First-principles data

r²SCAN, intrinsic part, bands filled at 300 K run on AlTi3C2 MAX phase finished: unconventional spin Hall conductivity (r²SCAN, spin polarisation along the spin flow) = 92 ħ/e S/cm, intrinsic spin Hall conductivity calculated with r²SCAN = -128 ħ/e S/cm
DFT (LDA) run on Al4Ag3 (R-3m) finished: shear modulus G = 42 GPa, Young's modulus = 112 GPa
DFT-HSE06 run on NbSr5N5 (Pbcm) finished: computed E_g^dir = 2.10 eV
DFT-r2SCAN run on CrNa2O4(110) (Cmcm), spin polarization neglected finished: specific surface energy = 0.38 J/m²
r²SCAN+U+rVV10 run on InCrB2O6 (R-3) (remark: the magnetic order is undecided) finished: net spin moment = 0.30 μ_B/atom
r²SCAN+rVV10 run on TlNaS3 (Cmc2_1) finished: atomic volume = 24.2 Å³ per atom
DFT-r2SCAN run on Co3Mo(11-24) (P-6m2) finished: specific surface energy = 2.17 J/m²
DFT-r2SCAN run on Sc2Si2O7(010) (P2_1/c) finished: specific surface energy = 1.10 J/m²
r²SCAN+rVV10 run on Cd2GeSiAs4(100) (I-4) finished: specific surface energy = 0.88 J/m²
DFT-r2SCAN run on SnBeCu2Te4 (I-4), temperature: 600, carriers: holes, doping: 19 finished: computed energy gap including spin-orbit interaction = 0.09 eV
r²SCAN+rVV10 with independent particles and HSE06's gap, where absorption reaches 1 per μm run on 3R β-CuSCN (R3m) (remark: by direct transitions alone, 0.52 eV above the indirect gap) finished: threshold energy hν for an absorption coefficient of 1 per micron = 3.83 eV
r²SCANh, of the electrons alone, at long wavelengths run on NdAgTe2 (P-421m) finished: linear birefringence = 0.140, refractive index = 2.979
DFT-r2SCAN run on AlTi3O(111) (Pm-3m) finished: specific surface energy = 1.67 J/m²
r²SCAN+rVV10 run on YBa5O6 (C2/m) finished: atomic volume = 19.3 Å³ per atom
DFT-r2SCAN run on Co3Mn2Th(30-31) (P6/mmm) finished: specific surface energy = 1.80 J/m²
r²SCAN+rVV10 run on HfGeS (P4/nmm) finished: ratio of the two largest principal plasma energies (smaller/larger) = 1, solar absorptance of a flat surface = 53 %, daylight transmittance at a film thickness of 10 nm = 31 %, quasi-static Q_LSPR (−ε_1/ε_2) at 633 nm = 0.00, reflectivity R(λ = 633 nm) = 42 %, difference in reflectivity between polarization directions at a wavelength of 633 nm = 1 points
DFT-r2SCAN run on SnY3N (Pm-3m) finished: optical transmission window width above the lowest-energy plasmon = 0.00 eV, photon-energy span of the hyperbolic band = 0.00 eV, C* (CIE L*C*h) = 20, perceptual lightness L* = 61.7, a* value = 16, b* value = -12
r²SCAN+rVV10 run on HgC2N2 (I-42d) finished: compression modulus = 11 GPa
DFT-r2SCAN run on PaTlO3(110) (Pm-3m) finished: specific surface energy = 0.95 J/m²
r²SCAN+U with the gap of HSE06, with independent particles run on beta′-NiLiPO4 finished: k (film, λ = 193 nm) = 0.25, real part of the film's complex refractive index at 193 nm = 1.91
Boltzmann equation in r²SCAN+U run on NiCa2TeO6 (P2_1/c) finished: κ_C/(κ_P + κ_C) at room temperature (r2SCAN+U phonon BTE) = 8.23 %, average frequency-normalised phonon broadening at room temperature from r2SCAN+U Boltzmann transport calculations = 1.89 %
DFT-r2SCAN run on Co2Fe8Si(112) (C2/m) finished: specific surface energy = 2.59 J/m²
Boltzmann equation in PBEsol run on PdMgTe (F-43m), temperature: 300 finished: average fractional linewidth Γ/ω at room temperature from the phonon BTE with PBEsol force constants = 1.75 %, κ_C/(κ_P + κ_C) at room temperature (PBEsol phonon BTE) = 1.47 %
DFT-r2SCAN run on Sb4AsTe7 (P-3m1) finished: Fermi velocity (RMS average) = 4.40 10⁵ m/s, unscreened plasma frequency along a = 2.78 eV, Drude plasma frequency for E ∥ b = 2.78 eV, plasma energy along the c direction = 1.87 eV, r2SCAN Drude plasma frequency averaged in the layer plane = 2.78 eV